Calculated properties

| Formula | Symmetry | System | Functional | Frequency of the lowest Γ-point optical mode (negative values denote imaginary frequencies) [cm^-1] |
|---|---|---|---|---|
| HfZrSe₂Te₂ | Cm | (100) plane strained biaxially by -1.5% | rVV10 | 50.56 |